DFT results

carbon-bridged OSG (SiCOH) with bridging CH₂:O = 1:3 (model Si₃₂C₁₆O₄₈H₃₂), reaction Si-C + CH3OH → Si-OCH3 + H-C of one molecule with one Si-C bond, for one 1.86 Å Si–C bond selected for low transition-state energy, attacked Si coordinated by 3 O and 1 C, leaving C by 2 H and 2 Si, at 108°, 111° and 114° to the breaking bond
functional: transition-state theory on r²SCAN+rVV10
remark: not checked against measurements; the glass is a bond-switching model; no tunnelling or back reaction
common logarithm of the preexponential factor A in s⁻¹ (T = 25 °C, zero-point contribution included): 14.8
lg k at 400 °C (rate constant k in s⁻¹, reactant molecule already beside the bond): -0.9
decadic logarithm of the rate in s⁻¹, normalised per bond, with the dissolved molecules in equilibrium with 1 bar of gas at 400 °C: -6.1
common logarithm of the preexponential factor A in s⁻¹ (T = 400 °C, zero-point contribution included): 13.5
lg k at 900 °C (rate constant k in s⁻¹, reactant molecule already beside the bond): 4.9
decadic logarithm of the rate in s⁻¹, normalised per bond, with the dissolved molecules in equilibrium with 1 bar of gas at 900 °C: -1.4

OSG (SiCOH) with one methyl group per three Si atoms (modeled as Si₃₀C₁₀O₅₅H₃₀), reaction Si-CH3 + H2S → Si-SH + CH4 of one molecule with one Si-CH3 bond, for one 1.84 Å Si–C bond selected for low transition-state energy, attacked Si coordinated by 3 O and 1 C, leaving C by 3 H and 1 Si, at 109°, 111° and 112° to the breaking bond
functional: transition-state theory on r²SCAN+rVV10
remark: not checked against measurements; the glass is a bond-switching model; no tunnelling or back reaction
common logarithm of the preexponential factor A in s⁻¹ (T = 900 °C, zero-point contribution included): 11.1

Hf₂Si₂O₅N₂ (amorphous), reaction Hf-O + HCl → Hf-Cl + H-O of one molecule with one Hf-O bond, at one 2.02 Å bond picked for a low transition state, with the attacked Hf bonded to 3 O and 2 N, and the leaving O to 1 Si and 1 Hf at an angle of 104° to the bond
functional: transition-state theory on r²SCAN+rVV10
remark: not checked against measurements; a learned potential made the glass; the attacked bond doesn't fully break; no tunnelling or back reaction
common logarithm of the preexponential factor A in s⁻¹ (T = 25 °C, zero-point contribution included): 13.4
common logarithm of the preexponential factor A in s⁻¹ (T = 400 °C, zero-point contribution included): 13.3
common logarithm of the preexponential factor A in s⁻¹ (T = 900 °C, zero-point contribution included): 13.3

amorphous SiO₂ (densified), reaction Si-O + HCl → Si-Cl + H-O of one molecule with one Si-O bond, one representative site, d(Si–O) = 1.62 Å, ∠Si–O–Si = 137°, attacked Si bound to 4 O, leaving O to 2 Si
functional: transition-state theory on r²SCAN+rVV10
remark: not checked against measurements; the glass is a bond-switching model; the highest of 2 saddles; rough, as the saddle's unstable mode wasn't resolved; no tunnelling or back reaction
common logarithm of the preexponential factor A in s⁻¹ (T = 900 °C, zero-point contribution included): 12.0

hydrogenated amorphous silicon (a-Si:H) containing 10% hydrogen (H₁₂Si₁₀₈ supercell), reaction Si-H + H2S → Si-SH + H2 of one molecule with one Si-H bond, typical single bond, r = 1.49 Å, attacked Si (2 H, 2 Si), leaving H (1 Si)
functional: transition-state theory on r²SCAN+rVV10
remark: not checked against measurements; a learned potential made the glass; no tunnelling or back reaction
common logarithm of the preexponential factor A in s⁻¹ (T = 25 °C, zero-point contribution included): 14.1
lg k at 400 °C (rate constant k in s⁻¹, reactant molecule already beside the bond): 2.3
common logarithm of the preexponential factor A in s⁻¹ (T = 400 °C, zero-point contribution included): 13.1
lg k at 900 °C (rate constant k in s⁻¹, reactant molecule already beside the bond): 6.7
common logarithm of the preexponential factor A in s⁻¹ (T = 900 °C, zero-point contribution included): 12.9

Ta₂O₅ (amorphous), reaction Ta-O + HBr → Ta-Br + H-O of one molecule with one Ta-O bond, for cleavage of one 2.01 Å bond selected for a low transition-state energy, where the attacked Ta has 5 O neighbors and the departing O has 3 Ta neighbors, with angles of 100° and 141° to the bond at that O
functional: transition-state theory on r²SCAN+rVV10
remark: not checked against measurements; a learned potential made the glass; the attacked bond doesn't fully break; no tunnelling or back reaction
common logarithm of the preexponential factor A in s⁻¹ (T = 25 °C, zero-point contribution included): 13.4
common logarithm of the preexponential factor A in s⁻¹ (T = 400 °C, zero-point contribution included): 13.0
common logarithm of the preexponential factor A in s⁻¹ (T = 900 °C, zero-point contribution included): 12.9

GeS₂ (amorphous), reaction S-S + H2O → S-OH + H-S of one molecule with one S-S bond, one 2.02 Å bond taken as representative, with the attacked S bonded to 1 S and 1 Ge and the leaving S bonded to 1 S and 1 Ge at an angle of 105° to the bond
functional: transition-state theory on r²SCAN+rVV10
remark: not checked against measurements; a learned potential made the glass; the highest of 2 saddles; no tunnelling or back reaction
common logarithm of the preexponential factor A in s⁻¹ (T = 900 °C, zero-point contribution included): 12.1

GeSe (amorphous), reaction Ge-Ge + NH3 → Ge-NH2 + H-Ge of one molecule with one Ge-Ge bond, one typical bond, r = 2.47 Å, attacked Ge with CN_Se = 2 and CN_Ge = 2, leaving Ge with CN_Se = 2 and CN_Ge = 2, leaving-atom angles to the bond 91°/102°/151°
functional: transition-state theory on r²SCAN+rVV10
remark: not checked against measurements; a learned potential made the glass; no tunnelling or back reaction
common logarithm of the preexponential factor A in s⁻¹ (T = 900 °C, zero-point contribution included): 12.9

amorphous SiOCN with 11% H (modelled as Si40O40N18C10H14), reaction Si-O + HBr → Si-Br + H-O of one molecule with one Si-O bond, at one 1.63 Å bond picked for a low transition state, with the attacked Si bonded to 4 O, and the leaving O to 2 Si at an angle of 144° to the bond
functional: transition-state theory on r²SCAN+rVV10
remark: not checked against measurements; the glass is a bond-switching model; rough, as the saddle's unstable mode wasn't resolved; no tunnelling or back reaction
common logarithm of the preexponential factor A in s⁻¹ (T = 900 °C, zero-point contribution included): 11.2

La₂Si₂O₇ (amorphous), reaction Si-O + HF → Si-F + H-O of one molecule with one Si-O bond, for one 1.61 Å bond taken as typical, with O (coordinated to 1 Si and 3 La, at 94°, 96° and 145° to the bond) displaced from the attacked Si (4-fold coordinated by O)
functional: transition-state theory on r²SCAN+rVV10
remark: not checked against measurements; a learned potential made the glass; other bonds change too; includes the molecule's move from another atom, where it may react more easily; rough, as the saddle's unstable mode wasn't resolved; the attacked bond doesn't fully break; no tunnelling or back reaction
common logarithm of the preexponential factor A in s⁻¹ (T = 25 °C, zero-point contribution included): 12.2
common logarithm of the preexponential factor A in s⁻¹ (T = 400 °C, zero-point contribution included): 12.3
common logarithm of the preexponential factor A in s⁻¹ (T = 900 °C, zero-point contribution included): 12.3

Si₄₀C₄₄H₆₀ model of a-SiC:H at 42 at% H, reaction Si-CH3 + H2S → Si-SH + CH4 of one molecule with one Si-CH3 bond, for cleavage of one typical Si–C bond of length 1.88 Å, Si center bound to 4 C, departing C bound to 3 H and 1 Si, angles at C of 106°, 108° and 120° to the bond
functional: transition-state theory on r²SCAN+rVV10
remark: not checked against measurements; the glass is a bond-switching model; no tunnelling or back reaction
common logarithm of the preexponential factor A in s⁻¹ (T = 25 °C, zero-point contribution included): 13.4
lg k at 400 °C (rate constant k in s⁻¹, reactant molecule already beside the bond): 0.8
decadic logarithm of the rate in s⁻¹, normalised per bond, with the dissolved molecules in equilibrium with 1 bar of gas at 400 °C: -11.8
common logarithm of the preexponential factor A in s⁻¹ (T = 400 °C, zero-point contribution included): 13.4
lg k at 900 °C (rate constant k in s⁻¹, reactant molecule already beside the bond): 6.2
decadic logarithm of the rate in s⁻¹, normalised per bond, with the dissolved molecules in equilibrium with 1 bar of gas at 900 °C: -4.4

As₂Se₃ (amorphous), reaction As-As + HCl → As-Cl + H-As of one molecule with one As-As bond, one bond chosen as typical (2.48 Å), attacked As coordinated by 2 Se and 1 As, leaving As by 2 Se and 1 As, angles to the bond 97°, 102°
functional: transition-state theory on r²SCAN+rVV10
remark: not checked against measurements; a learned potential made the glass; the attacked bond doesn't fully break; no tunnelling or back reaction
common logarithm of the preexponential factor A in s⁻¹ (T = 25 °C, zero-point contribution included): 14.4
lg k at 400 °C (rate constant k in s⁻¹, reactant molecule already beside the bond): 3.7
decadic logarithm of the rate in s⁻¹, normalised per bond, with the dissolved molecules in equilibrium with 1 bar of gas at 400 °C: -2.2
common logarithm of the preexponential factor A in s⁻¹ (T = 400 °C, zero-point contribution included): 13.7
lg k at 900 °C (rate constant k in s⁻¹, reactant molecule already beside the bond): 7.8
decadic logarithm of the rate in s⁻¹, normalised per bond, with the dissolved molecules in equilibrium with 1 bar of gas at 900 °C: 1.5

GeSe₂ (amorphous), reaction Se-Se + HCl → Se-Cl + H-Se of one molecule with one Se-Se bond, at one 2.44 Å bond picked as typical, with the attacked Se bonded to 1 Ge and 1 Se, and the leaving Se to 1 Ge and 1 Se at an angle of 93° to the bond
functional: transition-state theory on r²SCAN+rVV10
remark: not checked against measurements; a learned potential made the glass; other bonds change too; the gap nearly closes, so one determinant may be unreliable; no tunnelling or back reaction
common logarithm of the preexponential factor A in s⁻¹ (T = 900 °C, zero-point contribution included): 12.2

amorphous GeO2, reaction Ge-O + CH3OH → Ge-OCH3 + H-O of one molecule with one Ge-O bond, at one 1.77 Å bond picked for a low product, with the attacked Ge bonded to 4 O, and the leaving O to 2 Ge at an angle of 111° to the bond
functional: transition-state theory on r²SCAN+rVV10
remark: not checked against measurements; a learned potential made the glass; other bonds change too; the attacked bond doesn't fully break; no tunnelling or back reaction
common logarithm of the preexponential factor A in s⁻¹ (T = 900 °C, zero-point contribution included): 13.3

porous organosilicate glass (SiCOH) with two methyl groups to three Si (modelled as Si27C18O45H54), reaction Si-CH3 + H2S → Si-SH + CH4 of one molecule with one Si-CH3 bond, at one 1.84 Å bond picked as typical, with the attacked Si bonded to O at 1.62, O at 1.62, O at 1.64 and C at 1.84 Å, and the leaving C to H at 1.09, H at 1.09, H at 1.10 and Si at 1.84 Å at angles of 111°, 111° and 111° to the bond
functional: transition-state theory on r²SCAN+rVV10
remark: not checked against measurements; the glass is a bond-switching model; no tunnelling or back reaction
common logarithm of the preexponential factor A in s⁻¹ (T = 25 °C, zero-point contribution included): 11.9
lg k at 400 °C (rate constant k in s⁻¹, reactant molecule already beside the bond): -7.7
decadic logarithm of the rate in s⁻¹, normalised per bond, with the dissolved molecules in equilibrium with 1 bar of gas at 400 °C: -11.8
common logarithm of the preexponential factor A in s⁻¹ (T = 400 °C, zero-point contribution included): 11.4
lg k at 900 °C (rate constant k in s⁻¹, reactant molecule already beside the bond): 0.3
decadic logarithm of the rate in s⁻¹, normalised per bond, with the dissolved molecules in equilibrium with 1 bar of gas at 900 °C: -4.5